{"compound": "Ni2Ga3", "space_group": "P-3m1, #164", "system": "(11-20) single crystal, in-plane transport perpendicular to [0001], fully diffuse surface scattering (p = 0)", "method": "r2SCAN + a Boltzmann size-effect model", "remark": "not checked against measurements; its bulk resistivity comes from a calculation that missed its lab check", "square-wire resistivity at 295 K and 5 nm linewidth [uOhm cm]": 25.8, "square-wire resistivity at 295 K and 10 nm linewidth [uOhm cm]": 16.0, "square-wire resistivity at 295 K and 20 nm linewidth [uOhm cm]": 11.0}
{"compound": "B19 MoPt", "system": "single-crystalline, (011) top surface, I ∥ [100], specularity parameter p = 0 at all surfaces", "method": "r2SCAN + a Boltzmann size-effect model", "remark": "not checked against measurements; its bulk resistivity comes from a calculation that missed its lab check", "square-wire resistivity at 295 K and 5 nm linewidth [uOhm cm]": 26.9, "square-wire resistivity at 295 K and 10 nm linewidth [uOhm cm]": 21.6, "square-wire resistivity at 295 K and 20 nm linewidth [uOhm cm]": 18.8}
{"compound": "Ca2MgPt2", "space_group": "Immm", "system": "averaged over orientations, single crystal with fully diffuse surfaces", "method": "r2SCAN + a Boltzmann size-effect model", "remark": "not checked against measurements; its bulk resistivity comes from a calculation that missed its lab check", "square-wire resistivity at 295 K and 5 nm linewidth [uOhm cm]": 41.1, "square-wire resistivity at 295 K and 10 nm linewidth [uOhm cm]": 25.4, "square-wire resistivity at 295 K and 20 nm linewidth [uOhm cm]": 17.4, "square-wire resistivity at 295 K and 50 nm linewidth [uOhm cm]": 12.6}
{"compound": "AuAl", "space_group": "P21/m", "system": "(111) top surface, current in that plane and perpendicular to [1-10], single crystal with fully diffuse surfaces", "method": "r2SCAN + a Boltzmann size-effect model", "remark": "not checked against measurements; its bulk resistivity comes from a calculation that missed its lab check", "square-wire resistivity at 295 K and 5 nm linewidth [uOhm cm]": 27.2, "square-wire resistivity at 295 K and 10 nm linewidth [uOhm cm]": 18.2, "square-wire resistivity at 295 K and 20 nm linewidth [uOhm cm]": 13.6}
{"compound": "D022 TaNi3", "space_group": "I4/mmm, #139", "system": "single-crystalline, (111) top surface, I ∥ [1-10], specularity parameter p = 0 at all surfaces", "method": "r2SCAN + a Boltzmann size-effect model", "remark": "not checked against measurements; its bulk resistivity comes from a calculation that missed its lab check", "square-wire resistivity at 295 K and 5 nm linewidth [uOhm cm]": 38.6, "square-wire resistivity at 295 K and 10 nm linewidth [uOhm cm]": 23.5, "square-wire resistivity at 295 K and 20 nm linewidth [uOhm cm]": 15.9}
{"compound": "CrB-type CaSi", "space_group": "Cmcm, #63", "system": "monocrystalline, zero surface specularity, mean over crystallographic orientations", "method": "PBEsol + a Boltzmann size-effect model", "remark": "not checked against measurements; its bulk resistivity comes from a calculation that missed its lab check", "square-wire resistivity at 295 K and 5 nm linewidth [uOhm cm]": 97.2, "square-wire resistivity at 295 K and 10 nm linewidth [uOhm cm]": 66.4, "square-wire resistivity at 295 K and 20 nm linewidth [uOhm cm]": 50.8, "square-wire resistivity at 295 K and 50 nm linewidth [uOhm cm]": 41.8}
{"compound": "Rh2As", "space_group": "Fm-3m", "system": "(111) top surface, current in that plane and perpendicular to [10-1], single crystal with fully diffuse surfaces", "method": "r2SCAN + a Boltzmann size-effect model", "remark": "not checked against measurements; its bulk resistivity comes from a calculation that missed its lab check", "square-wire resistivity at 295 K and 5 nm linewidth [uOhm cm]": 21.9, "square-wire resistivity at 295 K and 10 nm linewidth [uOhm cm]": 13.5, "square-wire resistivity at 295 K and 20 nm linewidth [uOhm cm]": 9.01}
{"compound": "NbRh", "space_group": "Pmma, #51", "system": "(010) single crystal, in-plane transport perpendicular to [001], fully diffuse surface scattering (p = 0)", "method": "PBEsol + a Boltzmann size-effect model", "remark": "not checked against measurements; its bulk resistivity comes from a calculation that missed its lab check; the lattice has imaginary phonons at 295 K in one or more functionals", "square-wire resistivity at 295 K and 5 nm linewidth [uOhm cm]": 71.6, "square-wire resistivity at 295 K and 10 nm linewidth [uOhm cm]": 60.1, "square-wire resistivity at 295 K and 20 nm linewidth [uOhm cm]": 54.4}
{"compound": "half-Heusler MgPdSb", "system": "single-crystalline, (110) top surface, I ∥ [1-10], specularity parameter p = 0 at all surfaces", "method": "r2SCAN + a Boltzmann size-effect model", "remark": "not checked against measurements; its bulk resistivity comes from a calculation that missed its lab check", "square-wire resistivity at 295 K and 5 nm linewidth [uOhm cm]": 34.7, "square-wire resistivity at 295 K and 10 nm linewidth [uOhm cm]": 22.0, "square-wire resistivity at 295 K and 20 nm linewidth [uOhm cm]": 15.7}
{"compound": "CuS2", "space_group": "Pnnm, #58", "system": "(110) single crystal, in-plane transport perpendicular to [001], fully diffuse surface scattering (p = 0)", "method": "r2SCAN + a Boltzmann size-effect model", "remark": "not checked against measurements; its bulk resistivity comes from a calculation that missed its lab check", "square-wire resistivity at 295 K and 5 nm linewidth [uOhm cm]": 48.3, "square-wire resistivity at 295 K and 10 nm linewidth [uOhm cm]": 34.8, "square-wire resistivity at 295 K and 20 nm linewidth [uOhm cm]": 28.3}
{"compound": "rutile IrO2", "system": "single-crystalline, (101) top surface, I ∥ [010], specularity parameter p = 0 at all surfaces", "method": "r2SCAN + a Boltzmann size-effect model", "remark": "not checked against measurements; its bulk resistivity comes from a calculation that missed its lab check", "square-wire resistivity at 295 K and 5 nm linewidth [uOhm cm]": 25.8, "square-wire resistivity at 295 K and 10 nm linewidth [uOhm cm]": 16.7, "square-wire resistivity at 295 K and 20 nm linewidth [uOhm cm]": 11.9}
{"compound": "CaZn2Al2", "space_group": "I4/mmm", "system": "(111) top surface, current in that plane and perpendicular to [1-10], single crystal with fully diffuse surfaces", "method": "r2SCAN + a Boltzmann size-effect model", "remark": "not checked against measurements; its bulk resistivity comes from a calculation that missed its lab check", "square-wire resistivity at 295 K and 5 nm linewidth [uOhm cm]": 30.8, "square-wire resistivity at 295 K and 10 nm linewidth [uOhm cm]": 20.5, "square-wire resistivity at 295 K and 20 nm linewidth [uOhm cm]": 15.3}
{"compound": "MgAg2Zn", "space_group": "Fm-3m, #225", "system": "monocrystalline, zero surface specularity, mean over crystallographic orientations", "method": "RPBE + a Boltzmann size-effect model", "remark": "not checked against measurements; its bulk resistivity comes from a calculation that missed its lab check", "square-wire resistivity at 295 K and 5 nm linewidth [uOhm cm]": 23.4, "square-wire resistivity at 295 K and 10 nm linewidth [uOhm cm]": 14.5, "square-wire resistivity at 295 K and 20 nm linewidth [uOhm cm]": 9.97, "square-wire resistivity at 295 K and 50 nm linewidth [uOhm cm]": 7.28}
{"compound": "VIr3", "space_group": "Pm-3m", "system": "averaged over orientations, single crystal with fully diffuse surfaces", "method": "RPBE + a Boltzmann size-effect model", "remark": "not checked against measurements; its bulk resistivity comes from a calculation that missed its lab check", "square-wire resistivity at 295 K and 5 nm linewidth [uOhm cm]": 34.0, "square-wire resistivity at 295 K and 10 nm linewidth [uOhm cm]": 23.3, "square-wire resistivity at 295 K and 20 nm linewidth [uOhm cm]": 17.8, "square-wire resistivity at 295 K and 50 nm linewidth [uOhm cm]": 14.6}
{"compound": "cubic Laves phase Al2Lu", "system": "(001) single crystal, in-plane transport perpendicular to [110], fully diffuse surface scattering (p = 0)", "method": "r2SCAN + a Boltzmann size-effect model", "remark": "not checked against measurements; its bulk resistivity comes from a calculation that missed its lab check", "square-wire resistivity at 295 K and 5 nm linewidth [uOhm cm]": 49.0, "square-wire resistivity at 295 K and 10 nm linewidth [uOhm cm]": 34.6, "square-wire resistivity at 295 K and 20 nm linewidth [uOhm cm]": 27.3}
{"compound": "HfRuP", "space_group": "P-62m, #189", "system": "monocrystalline, zero surface specularity, mean over crystallographic orientations", "method": "RPBE + a Boltzmann size-effect model", "remark": "not checked against measurements; its bulk resistivity comes from a calculation that missed its lab check; the phonons aren't converged; the lattice has imaginary phonons at 295 K in one or more functionals; the mean free path is too short for Boltzmann transport to be reliable", "square-wire resistivity at 295 K and 5 nm linewidth [uOhm cm]": 559, "square-wire resistivity at 295 K and 10 nm linewidth [uOhm cm]": 528, "square-wire resistivity at 295 K and 20 nm linewidth [uOhm cm]": 513, "square-wire resistivity at 295 K and 50 nm linewidth [uOhm cm]": 504}